First-principles data

We ran PW91 on orthorhombic HfZrTi₂N₄ (Cmmm, orthorhombic) and found that its formation energy is -1.7 eV/atom.

When 2H delafossite silver indium oxide is calculated with MACE-MPA-0 (machine-learned potential), the formation energy is -1.2 eV/atom.

We ran DFT (r2SCAN) on rhombohedral AuAgHg₆ (R3̄m, rhombohedral) (remark: doubtful: it includes the strain energy of another functional's geometry) and found that its formation energy is 0.1 eV/atom.

We ran DFT (PBEsol) on orthorhombic AgCuIn₂Se₄ (Ama2, orthorhombic) and found that its formation energy is -0.3 eV/atom.